GGA-PBEsol gives the arsenic–vacancy pair moving on the carbon sublattice in cubic diamond (carbon) (path: the lowest for long-range travel, charge -1) (remark: depends on the cell's size) a migration barrier of 8.08 eV.

r²SCAN-D4//ωB97X-D3(BJ) predicts that the gas-phase reaction MoOF4 + cyclo[OSiH2OSiH2OSiH2OSiH2] → MoO(OSiH2OSiH2OSiH2OSiH2F)F3 (second reactant: a molecular model of a siloxane ring of four Si; surface modeled: silica) (remark: not checked against measurements; the new group bends back onto the metal, which a surface may not allow) has a reaction enthalpy at 298 K of -65.8 kJ/mol.